The band of the O-H stretch of OH bonded to Hf and Zr (one mode per cell) at the reacting site after the step Zr-O-H* + HfCl4 → Zr-O-HfCl3* + HCl (earlier: ZrCl4 binds at O-H and loses Cl as HCl, then H2O replaces the grafted group's Cl with OH, releasing HCl (three times)) on α-cristobalite SiO2(101) with a single-silanol density of 4.9 nm⁻² (1.6 nm² cell) was studied in rev-vdW-DF2 (remark: such values missed their lab check in r2SCAN+rVV10; the product may have lower forms), where its harmonic wavenumber equals 3665 cm-1.